{"compound": "ilmenite-type LiNbO3", "space_group": "R-3", "method": "GGA-PBEsol", "formation energy [eV atom⁻¹]": -2.65, "experiment": "LiNbO3 (R3c): formation enthalpy = -1338 kJ/mol"}
{"compound": "beta-CsSiH3", "method": "GGA-PBEsol", "static dielectric constant ε0": 6.9}
{"compound": "MoRh", "space_group": "R-3m", "method": "PBEsol+DMFT", "largest persistent d-electron local moment in the paramagnet [μ_B]": 0.069, "largest equal-time local magnetic moment of any d shell [μ_B]": 1.784, "quasiparticle mass enhancement factor m*/mb": 1.148}
{"compound": "cubic caesium cadmium chloride", "system": "(001)-plane biaxial strain: +3%", "method": "SevenNet-0+D3(BJ) (machine-learned potential)", "remark": "without LO-TO splitting", "ω_max(Γ) [cm^-1]": 233}